First-principles data

crystal & symmetry & case & functional & result & experiment \\
\hline
B8 magnesium telluride & - & (0001) in-plane biaxial strain of +1% & AM05 & εs 19.7 & unstrained MgTe (β, wurtzite, P63mc): static permittivity = 6.1 \\
LaPtBi2 & P4/nmm & - & rev-vdW-DF2 & cell volume per atom 27.2 A^3/atom & - \\
rhombohedral Co3 Ga1 Mg2 & R-3m, No. 166 & under biaxial strain of +2% in the (0001) plane, other dimensions fixed & SevenNet-l3i5 (machine-learned potential) & E_strained − E_unstrained 7.957 meV per atom; mean in-plane stress σ∥ (positive = tensile) 4.348 GPa & - \\
cubic Sc1 Zn2 Zr1 & Fm-3m, No. 225 & - & HSE06 hybrid DFT & heat of formation -0.32 eV atom⁻¹ & - \\
Sr2ScSbO6 & Fm-3m & - & r2SCAN meta-GGA & ω_max(Γ) of the simulation cell 824.4 cm-1 & - \\
orthorhombic C1 Ge7 & Pmm2, No. 25 & - & r2SCAN meta-GGA & density of electronic states g(E) within roughly 0.2 eV on either side of the Fermi level 0.048 states/eV per atom & - \\
LaY2LuO6 & P3m1 & -0.5% biaxial strain in the (0001) plane & MACE-MPA-0 (machine-learned potential) & E_strained − E_unstrained 0.540 meV per atom; mean in-plane stress σ∥ (positive = tensile) -1.231 GPa & - \\
ScPdCuSn & F-43m & - & DFT-LDA & lowest zone-centre optic mode frequency (negative when imaginary) 109.6 cm-1 & - \\
MgZn5S2Se2Te2 & P1 & - & PET-MAD-S 1.6 (machine-learned potential) & bulk modulus K 56 GPa & - \\
Ga2Al2As3Bi & Cmm2 & - & r2SCAN meta-GGA & heat of formation -0.35 eV atom⁻¹ & - \\
AlB2P2As & Imm2 & at 2.5 GPa & HSE06 hybrid DFT & lattice parameter along the a axis 3.390 angstrom; b 3.414 angstrom; lattice parameter c 15.14 angstrom; ρ_calc 3.515 g/cm³; mean nearest-neighbour distance 2.066 angstrom; min. B–1NN distance 2.007 angstrom & - \\
tetragonal Ga1 Hf1 In2 & I-4m2, No. 119 & fixed HfIn2Al cell & OFR2 & calculated band-gap energy 0.00 eV & - \\